DFT results

compound	system	method	remark	I_IR per cell (in-plane, x + y) [km/mol]
α-cristobalite SiO2(101) surface with 4.9 single silanol groups per nm²	band of the antisymmetric deformation of CH3 bonded to C (mixed with the scissor of CH2 bonded to C and N; 13 modes per cell) at the reacting site after the step O-H* + Hf(NEt2)4 → O-Hf(NEt2)3* + HNEt2, supercell cross-section 1.6 nm²	DFT (PBEsol)	not checked against measurements; the product may have lower forms; rough, from few k-points	76